DFT results

We ran HSEsol on Ta₈Ir₈Al₁₅Pb (No. 107) and found that its density of states within about 0.4 eV of the Fermi level is 0.221 states/eV per atom.
We ran r2SCAN+rVV10 on GeZrSSe₃ (No. 1) and found that its lattice constant a is 3.573 Å, its lattice constant b is 6.591 Å, its lattice constant c is 7.426 Å, its density is 4.806 g/cm³, its mean distance to the nearest neighbour is 2.485 Å and its mean distance from Zr to its 6 nearest neighbours is 2.672 Å.
We ran WC on neutral hydrogen at an interstitial site in Ta₂VO₆ (No. 162) (27-atom cell) and found that its net spin moment of the cell is 8.001 μB and its largest spin moment on one atom is 2.360 μB.
When Ir3RhP8 (P1) is calculated with DFT-r2SCAN, the volume is 15.2 Å³ per atom.